rev-vdW-DF2 predicts that Ti(CH₃)I₃ adsorbed at the Al-terminated γ-TiAl(110) surface has a net QTAIM charge on the adsorbate of -1.48 e, a work-function difference between the surface with and without the adsorbate, one adsorbate per 1.37 nm² of 0.21 eV and an ω_max of the adsorbate (harmonic) of 3004 1/cm.
r2SCAN+rVV10 gives O₂ adsorbed on low-cristobalite SiO₂(101) with a surface Si–CH₃ density of 4.9 nm⁻² (molecular adsorbate, areal density 0.61 nm⁻²) (remark: at best metastable, as a reacted form is lower in r2SCAN+rVV10) a net atoms-in-molecules (Bader) charge on the adsorbate of -0.01 e, an E_vac(after adsorption) − E_vac(before adsorption) of 0.01 eV and an adsorbate magnetic moment, Hirshfeld spin analysis, magnitude of 1.97 Bohr magnetons.
rev-vdW-DF2 gives SiClI on the Si/Ti-terminated C54 TiSi₂(131) surface (a < b < c setting) a net QTAIM charge on the adsorbate of -0.76 e, a work-function difference between the surface with and without the adsorbate, one adsorbate per 1.11 nm² of 0.31 eV and an ω_max of the adsorbate (harmonic) of 328 1/cm.
r2SCAN+rVV10 gives N₂ on an otherwise clean Cu(111) surface (molecular adsorbate, areal density 1.14 nm⁻²) a net atoms-in-molecules (Bader) charge on the adsorbate of -0.11 e and an adsorption-induced work function change of -0.23 eV.